First-principles data

La2Lu2Te2SeS in P2/m
functional: HSE06
polycrystalline transverse sound velocity: 2.056 km s⁻¹
Debye temperature derived from elastic moduli: 227.0 K

β-dialuminium titanium pentaoxide, Ni on the Al site, doped with 12.5% nickel
functional: HSE06
remark: doubtful
calculated maximum bandgap in the neighbourhood of the Fermi energy: 2.780 eV

Y₃NbFe₈ in #8, neutral Nb antisite on the Fe site (site 1 of 4), 36-site supercell, all Δμ = 0 relative to the elemental phases
functional: r2SCAN+rVV10
remark: doubtful: it includes the strain energy of another functional's geometry
energy of formation: 0.57 eV

La₃YCu₄S₄Te₄ in #1
functional: HSE06
mean nearest-neighbour (NN) distance of lanthanum for a coordination number of 4: 2.932 angstrom

Al₆As₅Sb in #25, neutral Sb antisite on the As site (site 2 of 3), 72-site supercell, all Δμ = 0 relative to the elemental phases
functional: PBEsol
energy of formation: 0.82 eV

(11-20)-oriented Cr₃N surface in #182, 6.9 Å thick film
functional: HSE06
electron work function: 3.70 eV

Hg₂Zn₂SeTe₃ in #156
functional: PBEsol
enthalpy of formation: -0.27 eV atom⁻¹

La₄Zn₂O in #139
functional: HSE06
electronic DOS in a window of about ±0.2 eV centered on the Fermi energy: 0.288 states/eV per atom

B2 TiRu in Pm-3m, Pb substituting for Ru, 1 in 16
functional: PBEsol
energy of substitution: 3.14 eV

(001)-oriented YPo surface in #225, 9.4 Å thick film
functional: LDA
remark: doubtful: it includes the strain energy of another functional's geometry
surface energy γ: 0.52 J m⁻²

In₆AlAs₄Sb₃ in #8, Sn on the In site (site 3 of 6), 1 out of 18
functional: r2SCAN
a-axis length: 7.693 angstrom
lattice parameter b: 4.443 angstrom
c-axis length: 25.29 angstrom
mean distance between the dopant and its 4 nearest neighbours: 2.686 angstrom
relative variation of the volume per atom: 0.610 %

Mo₆CoAg in #200, In on the Ag site, 1 out of 4
functional: PBEsol
energy of substitution: -0.64 eV